Calculated properties

S at the bcc Mo Σ17 (530)[001] symmetric tilt grain boundary, replacing Mo at the most compressed boundary site, coverage of one solute atom per 0.87 nm²; DFT (r2SCAN) (remark: this method missed its lab check); dopant or impurity segregation energy, bulk Mo substitutional site as zero (negative if trapped) -1.72 eV